Task: estimate the rVV10 result for Se_Te[0] (site 1 of 2) in Pt3SSe3Te2 (No. 8) (27-atom host supercell).
Answer: density of states within about 0.4 eV of the Fermi level 0.299 states/eV per atom

Task: estimate the vdW-DF3-opt2 result for Ga_S (site 2 of 3) in ZrS3 (No. 11) (1 out of 36) (remark: doubtful: it includes the strain energy of another functional's geometry).
Answer: substitution energy 1.3 eV

Q: What does r2SCAN+rVV10 give for Cu substituting for Fe in Rb2FeSe2O6 (R-3m) (1 in 4) (remark: doubtful: it includes the strain energy of another functional's geometry)?
A: The substitution energy is 1.1 eV.

Task: estimate the PBEsol result for Ti3Cu3O (No. 227).
Answer: density of states within about 0.4 eV of the Fermi level 0.885 states/eV per atom

Q: What does r2SCAN+rVV10 give for N_O (5-fold site) in Sr2NiPoO6 (No. 12) (1 out of 18)?
A: The substitution energy is 4.5 eV.

Q: What does SOGGA give for the (100) facet of Pd3Se2 (No. 63) (5.4 Å thick film)?
A: The work function is 4.8 eV.

Task: estimate the HSE06 result for the (001) facet of Hf6CuZn5 (No. 71) (13.8 Å thick film) (remark: doubtful: it includes the strain energy of another functional's geometry).
Answer: surface energy 1.9 J/m²

Q: What does PBEsol give for Mg4PtPdGe2 (No. 187)?
A: The bulk modulus is 90 GPa.

Task: estimate the v2-sregTM result for V_Mo[0] (site 1 of 3) in TiMo6CrN8 (No. 2) (32-atom host supercell).
Answer: density of states within about 0.4 eV of the Fermi level 0.394 states/eV per atom, spin polarisation near the Fermi level -11.96 %, net spin moment of the cell 3.956 μB and largest spin moment on one atom 2.245 μB

Task: estimate the OFR2 result for Cd_Si in beta-SiC (1 out of 27) (remark: doubtful: it includes the strain energy of another functional's geometry).
Answer: substitution energy 5.5 eV

Task: estimate the r2SCAN result for TaNb3As2P2 (P1).
Answer: lattice constant a 3.380 Å, lattice constant b 6.271 Å and lattice constant c 6.814 Å

Task: estimate the r2SCAN result for V2OH2F2 (No. 15).
Answer: calculated band gap 1.1 eV